Simulation summary

r²SCAN+rVV10 gives AcCuTeSe in P21/c a volumetric mass density of 7.80 g/cm³, an energy relative to competing phases of 6 meV per atom and a cohesive energy of the solid of 4.72 eV/atom.

r²SCAN+rVV10 gives O7 Sr2 Ta2 in Fd-3m a computed band gap Eg of 2.08 eV. In experiments on O7 Sr2 Ta2 (Cmcm), the band gap is 4.6 eV (powder).

r²SCAN+rVV10 gives fcc In a volumetric mass density of 7.43 g/cm³, an energy relative to competing phases of 0 meV per atom, a cohesive energy of the solid of 2.65 eV/atom and an electronic DOS g(EF) of 0.43 per eV per atom. As measured, In (A6, I4/mmm) has a density of 7.31 g/cm³ (298 K). As measured, In (I4/mmm) has a cohesive energy of 58 kcal/mol (298 K).

r²SCAN gives NiAs-type PtSn a volumetric mass density of 12.84 g/cm³, an energy relative to competing phases of -84 meV per atom, a cohesive energy of the solid of 5.08 eV/atom and an electronic DOS g(EF) of 0.34 per eV per atom. Experimentally, it has a density of 13.18 g/cm³ (niggliite, nickeline group).

HSE06 predicts that Ge1 Mg31 O40 Zn8 in P4/m has a computed band gap including spin-orbit coupling of 2.92 eV.

r²SCAN gives the (112) surface of MgNbO3 in P-1 a surface energy per unit area of 1.28 J/m².

r²SCAN predicts that Dy1 Ni2 P2 in I4/mmm has a ΔHf of -1.11 eV/atom.

r²SCAN gives As4 Cs1 La1 Ru4 in Cmmm a γ (most stable face and termination) of 0.21 J/m² and an electron work function for the energetically most favorable surface orientation and termination of 1.87 eV.

r²SCAN predicts that the cubic BaZrO3 (100) surface in Pm-3m (remark: on (100), nearest to O) has an Ea(H2(g) dissociative adsorption, r2SCAN) of 0.25 eV, an activation barrier Ea for H2(ads) dissociation calculated with the r2SCAN functional of 0.36 eV, an energy of the H2 dissociation transition state with the r2SCAN functional of 0.25 eV and an E_ads(dissociated H2, adjacent fragments, r2SCAN) of 0.18 eV.

r²SCAN predicts that BeGeN2 in P-4m2 has a volumetric mass density of 4.95 g/cm³ and a cohesive energy of the solid of 5.08 eV/atom.

r²SCAN gives Be5 Pd2 Rh4 in I4mm a shear modulus of 103 GPa and a Young's modulus of 267 GPa.

r²SCAN predicts that B3 Cu1 La2 Na2 O9 in Amm2 has a volumetric mass density of 4.40 g/cm³, an energy relative to competing phases of 84 meV per atom and a cohesive energy of the solid of 6.08 eV/atom.

r²SCAN predicts that Pd21 Rh3 Y8 in P4/mmm has a bulk modulus B0 of 140 GPa.

r²SCAN predicts that O17 Re4 Zn3 in P-3m1 has a mean atomic volume of 19.0 Å³ per atom.

r²SCAN gives V17S32 in P-1 a net magnetization of 0.43 μB/atom.

r²SCAN gives N2 W1 Zn1 in P63mc a shear modulus of 133 GPa and a Young's modulus of 343 GPa.

r²SCAN+rVV10 predicts that Bi23 O40 Sr7 in C2/m has a ΔHf of -1.64 eV/atom.

r²SCAN predicts that a H interstitial (H(i)) in Al7 Dy6 Ni16 in Fm-3m (remark: 4f moments left out) has a H binding energy (one added atom) of 1.26 eV, a volume occupied by a single inserted H atom of -3.6 Å³ and a net spin moment change of the simulation cell after inserting one hydrogen atom of -0.70 Bohr magnetons.

r²SCAN predicts that Nd2Ti2O7 pyrochlore (remark: 4f moments left out) has a net magnetization of 0.00 μB/atom.

r²SCAN gives orthorhombic Mn2B a shear modulus of 181 GPa and a Young's modulus of 427 GPa.

r²SCAN predicts that the B5 Ba10 Cu1 N12 (001) surface in P42/mnm has an E_vac − E_VBM of 1.63 eV.

HSE06 gives Ba2 Ca1 Li2 N6 Si2 Sr1 in Cc a computed minimum direct band gap of 2.94 eV.

HSE06 gives Ag1 Ga2 Mg1 Na1 S6 Zn1 in C2 a computed minimum direct band gap of 2.80 eV and a volumetric mass density of 3.46 g/cm³.

r²SCAN predicts that the Ac1 Be1 Ge1 (10-12) surface in P63/mmc has a r²SCAN adsorption energy E_ads of molecularly adsorbed CH4 of -0.24 eV.